| Formula | Space group | Theory | Result |
|---|---|---|---|
| Os2Ir | C2/m | PET-OMat-S (machine-learned potential) | shear modulus (Hill average) 222.0 GPa; Young's modulus (Hill average) 553.1 GPa; Poisson's ratio (Hill average) 0.246; longitudinal speed of sound in a polycrystal 5.476 km/s; transverse speed of sound in a polycrystal 3.180 km/s; elastic Debye temperature 431.4 K |
| Au2SnBi | R-3m | DFT (PBEsol) | volume 24 Å³ per atom |